First-principles data

Within r²SCAN, AsMgPt (space group F-43m, #216) is found to have a formation energy from the elements of -0.67 eV atom⁻¹. Au3SnBi3 (space group R-3) was studied in MS-B86bl (remark: doubtful: it includes the strain energy of another functional's geometry), where its formation energy from the elements equals -0.03 eV atom⁻¹. Cu2P (space group Fm-3m, #225) was studied in r²SCAN, where its formation energy from the elements equals -0.12 eV atom⁻¹. Within r²SCAN, Pb3SeSn2Te4 (space group I4/mmm, #139) is found to have a formation energy from the elements of -0.43 eV atom⁻¹.